| crystal | symmetry | theory | remark | result |
|---|---|---|---|---|
| TaMnIrNi | #47 | MACE-MPA-0 (machine-learned potential) | - | lowest optical phonon at the zone centre (negative if imaginary) 106.9 cm⁻¹ |
| Ge7SSe5Te | #160 | DFT-r2SCAN | doubtful: it relaxed to a cell whose proportions differ from the given one's by over 8% | lowest optical phonon at the zone centre (negative if imaginary) 26.86 cm⁻¹; mean lattice thermal conductivity at 300 K 1.556 W/(m K); lattice thermal conductivity across the c axis at 300 K 1.965 W/(m K); lattice thermal conductivity along the c axis at 300 K 0.738 W/(m K); mean lattice thermal conductivity at 300 K with a single isotope of each element 1.571 W/(m K) |